* HfTiTl4Al6 [I-42m, tetragonal]: PBEsol (remark: without LO-TO splitting) ω_max(Γ) 281 1/cm
* Li2RaTiSe4 [I-42m]: PET-MAD-S 1.6 (machine-learned potential) (remark: without LO-TO splitting) ω_max(Γ) 324 1/cm
* LiAgSc2Se4 [I-4]: PBEsol (remark: without LO-TO splitting) ω_max(Γ) 310 1/cm
* ScHf5N4 [C2/m, monoclinic]: PET-OMat-S (machine-learned potential) (remark: without LO-TO splitting) ω_max(Γ) 531 1/cm